## O3 adsorbed on Ru(10-15) precovered with 1.2 dmpd per nm², 1.69 nm² cell, dmpd: 2,4-dimethylpentadienyl
r²SCAN+rVV10//rev-vdW-DF2 results
remark: the same calculation in rev-vdW-DF2 missed its lab check on clean surfaces; an adsorbed state may be short-lived; it may split as it lands
adsorption energy (negative if bound): -4.39 eV

## dicobalt hexacarbonyl tert-butylacetylene adsorbed on amorphous HfO2 with 6.7 F per nm², molecular adsorption, coverage 0.84 nm⁻²
HSE06-D3//r²SCAN+rVV10 results
remark: not checked against measurements; one small patch, and a learned potential made the glass; the surface is metastable, as it has a lower form
adsorption energy (negative if bound): -1.56 eV

## Ru(EtCp)2 adsorbed on bare GaAs(110), coverage 0.74 per nm², intact
RPBE-D3//r²SCAN+rVV10 results
remark: the same calculation in r2SCAN+rVV10 missed its lab check
adsorption energy (negative if bound): -0.70 eV

## CF3C(O)CCOH/Rh(100) adsorption system
rev-vdW-DF2 results
remark: this method missed its lab check
adsorption energy (negative if bound): -4.53 eV
formation energy (against H2O(g), CH4(g), HF(g) and H2(g)): 5.69 eV

## W(NtBu)2(NMe2)2 adsorbed on bare β-Si3N4(0001), coverage 0.67 per nm², intact
RPBE-D3//r²SCAN+rVV10 results
remark: not checked against measurements; partly dissociated, with a bond stretched by over 18%; the surface is metastable, as it has a lower form
adsorption energy (negative if bound): -4.68 eV

## Al(CH3CH(CH2)CH3)Cl2 adsorbed on Al/Cu-terminated η2-CuAl(001) (axes b < c < a)
RPBE//rev-vdW-DF2 results
remark: the same calculation in rev-vdW-DF2 missed its lab check
adsorption energy (negative if bound): -1.12 eV
formation energy (against Al(s), CH4(g), HCl(g) and H2(g)): -0.07 eV

## Si2H6 adsorbed on a silicon-terminated NbSi2(10-12) slab precovered with 6.5 bromine atoms per nm², slab area 1.53 × 10⁻¹⁴ cm² per cell
r²SCAN+rVV10//rev-vdW-DF2 results
remark: the same calculation in rev-vdW-DF2 missed its lab check on clean surfaces; the surface itself rearranges; an adsorbed state may be short-lived
adsorption energy (negative if bound): -0.34 eV

## ZrCl4 adsorbed on GaN(0001), with three F for every four top Ga atoms, coverage 0.95 per nm², intact
ωB97M-V//r²SCAN+rVV10 results
remark: not checked against measurements; the slab has an unscreened polarization field; a bond of the surface opens
adsorption energy (negative if bound): -3.16 eV

## atomic I on Si-terminated NiSi2(111) with 15.6 Si per nm² preadsorbed, slab area 1.15 × 10⁻¹⁴ cm² per cell
RPBE//rev-vdW-DF2 results
remark: the same calculation in rev-vdW-DF2 missed its lab check on clean surfaces
adsorption energy (negative if bound): -1.95 eV
change in adsorption energy from the clean surface (positive if weaker): 0.12 eV

## adsorbed SiHCl3 on rutile TiO2(110) after chlorination to 2.6 terminal plus 2.6 bridging Cl per nm², molecular adsorption, coverage 0.87 nm⁻²
RPBE-D3//r²SCAN+rVV10 results
remark: not checked against measurements; depends on the slab's thickness
adsorption energy (negative if bound): -0.53 eV

## incoming F atom adsorbed on Ir(111) with 5.8 O per nm² already on the surface, slab area 1.03 × 10⁻¹⁴ cm² per cell
optB88-vdW//rev-vdW-DF2 results
remark: the same calculation in rev-vdW-DF2 missed its lab check on clean surfaces
adsorption energy (negative if bound): -3.68 eV
change in adsorption energy from the clean surface (positive if weaker): -0.06 eV

## atomic F adsorbed on Al/Cu-terminated θ-CuAl2(101)
rev-vdW-DF2 results
remark: this method missed its lab check
adsorption energy (negative if bound): -5.44 eV
formation energy (against HF(g) and H2(g)): -1.55 eV

## GaEt3 adsorbed on bare hexagonal La2O3(0001), molecular adsorption, coverage 0.83 nm⁻²
rev-vdW-DF2//r²SCAN+rVV10 results
remark: not checked against measurements
adsorption energy (negative if bound): -1.43 eV

## adsorption system of CF4 on hydroxylated In2O3(111) (bixbyite), 3.4 bridging OH nm^-2, molecular adsorption, coverage 0.56 nm⁻²
ωB97M-V//r²SCAN+rVV10 results
remark: not checked against measurements
adsorption energy (negative if bound): -0.33 eV

## AlH2(Me-amd) on Al/Ru-terminated RuAl(110), Me-amd: N,N'-dimethylacetamidinate
optB88-vdW//rev-vdW-DF2 results
remark: the same calculation in rev-vdW-DF2 missed its lab check
adsorption energy (negative if bound): -3.82 eV
formation energy (against Al(s), CH4(g), NH3(g) and H2(g)): 0.02 eV

## SiMe3(NHSiMe3) adsorbed on Ge(100)-(2×1), with one OH and one H on each dimer, and every OH on the same side of the row, molecular adsorption, coverage 0.78 nm⁻²
r²SCAN+rVV10 results
remark: not checked against measurements
adsorption energy (negative if bound): -0.92 eV

## MoCl5 adsorbed on bare Pd(111), coverage 0.95 per nm², intact
rev-vdW-DF2 results
remark: the same calculation in r2SCAN+rVV10 missed its lab check
adsorption energy (negative if bound): -3.33 eV

## HCOOH adsorbed on the (110) face of molybdenum with an existing adlayer of 2.3 acac/nm², 1.75 nm² cell, acac: acetylacetonate
RPBE//rev-vdW-DF2 results
remark: the same calculation in rev-vdW-DF2 missed its lab check on clean surfaces; the layer has a lower arrangement that the search missed
adsorption energy (negative if bound): 0.14 eV

## TiF4 adsorbed on bare cubic TaN(100), distorted, coverage 0.65 per nm², intact
rev-vdW-DF2 results
remark: the same calculation in r2SCAN+rVV10 missed its lab check; the thin slab distorts; the surface is metastable, as it has a lower form
adsorption energy (negative if bound): -3.37 eV

## Si2Cl6 adsorbed on Si0.5Ge0.5(100), with OH on each dimer's Si and H on its Ge, on alternate sides of the row, coverage 0.82 per nm², intact
ωB97M-V//r²SCAN+rVV10 results
remark: not checked against measurements; one random arrangement of the alloy
adsorption energy (negative if bound): -0.75 eV

## CoCp(CO)2 adsorbed on Co/Si-terminated CoSi(100) precovered with 6.4 Cl per nm², slab area 1.56 × 10⁻¹⁴ cm² per cell
optB88-vdW//rev-vdW-DF2 results
remark: the same calculation in rev-vdW-DF2 missed its lab check on clean surfaces; the surface itself rearranges; the layer rearranges into a higher form than its reference, and a lower one may exist
adsorption energy (negative if bound): -1.50 eV
change in adsorption energy from the clean surface (positive if weaker): 0.77 eV

## WF6 adsorbed on bare zinc-blende ZnS(110), coverage 0.82 per nm², intact
RPBE-D3//r²SCAN+rVV10 results
remark: the same calculation in r2SCAN+rVV10 missed its lab check
adsorption energy (negative if bound): -0.02 eV

## N* on clean TaC(100), 0.78/nm² coverage
r²SCAN+rVV10 results
remark: this method missed its lab check
adsorption energy (negative if bound): -5.13 eV
adsorption energy (against half a free N2 molecule): -0.34 eV

## SiH3N(CH3)2 adsorbed on Si-terminated IrSi(011) (axes b < a < c) precovered with 3.8 N(CH3)2 per nm², slab area 1.57 × 10⁻¹⁴ cm² per cell
rev-vdW-DF2 results
remark: this method missed its lab check on clean surfaces; the layer rearranges into a higher form than its reference, and a lower one may exist; it may split as it lands
adsorption energy (negative if bound): -0.49 eV

## OH adsorbed on bare ZrN(100), coverage 0.73 per nm², intact
RPBE results
remark: the same calculation in r2SCAN+rVV10 missed its lab check; the program warned about an electronic state
adsorption energy (negative if bound): -4.19 eV

## Al(C2H5)3 adsorbate on the Al3Sc(111) slab with mixed Al–Sc termination and a pre-existing I adlayer of 5.2 atoms/nm², slab area 1.16 × 10⁻¹⁴ cm² per cell
r²SCAN+rVV10//rev-vdW-DF2 results
remark: the same calculation in rev-vdW-DF2 missed its lab check on clean surfaces
adsorption energy (negative if bound): -0.75 eV

## SiH4 on Si-terminated C54 TiSi2(111) with 5.9 preadsorbed I atoms per nm², slab area 1.36 × 10⁻¹⁴ cm² per cell
RPBE//rev-vdW-DF2 results
remark: the same calculation in rev-vdW-DF2 missed its lab check on clean surfaces; the layer has a lower arrangement that the search missed
adsorption energy (negative if bound): 0.31 eV

## aniline adsorbed on AlN(0001), with three F for every four top Al atoms, molecular adsorption, coverage 1.00 nm⁻²
r²SCAN+rVV10 results
remark: not checked against measurements; the slab has an unscreened polarization field; a bond of the surface opens
adsorption energy (negative if bound): -3.61 eV

## N2 adsorbed on bare In0.5Ga0.5As(110), coverage 0.69 per nm², intact
rev-vdW-DF2//r²SCAN+rVV10 results
remark: the same calculation in r2SCAN+rVV10 missed its lab check; the alloy is an ordered stand-in
adsorption energy (negative if bound): -0.13 eV

## atomic N adsorbed on α-cristobalite SiO2(101) with 4.9 OCH3 per nm², coverage 0.61 per nm²
r²SCAN+rVV10 results
remark: not checked against measurements; at best metastable, as a reacted form is lower in r2SCAN+rVV10
adsorption energy (negative if bound): -0.09 eV
adsorption energy (against half a free N2 molecule): 4.70 eV

## Al(dmap)(CH3)2 adsorbed on Al-terminated NiAl(100), dmap: 1-dimethylamino-2-propoxide
RPBE//rev-vdW-DF2 results
remark: the same calculation in rev-vdW-DF2 missed its lab check; some starts fell apart, so it may be short-lived
adsorption energy (negative if bound): -0.56 eV
formation energy (against Al(s), CH4(g), H2O(g), NH3(g) and H2(g)): 5.25 eV

## Si3H8(ads) on (Ni,Si)-terminated NiSi(111) with CO(ads) already present at 8.6 nm⁻², slab area 1.16 × 10⁻¹⁴ cm² per cell
RPBE//rev-vdW-DF2 results
remark: the same calculation in rev-vdW-DF2 missed its lab check on clean surfaces; the surface itself rearranges
adsorption energy (negative if bound): 0.35 eV